Q: What does r2SCAN give for NaCeP2S6 (P-1, No. 2)?
A: The ΔH_f is -1.1 eV/atom.

Q: What does r2SCAN give for Cu2BeGeSe4 (I-42m, No. 121)?
A: The ΔH_f is -0.4 eV/atom.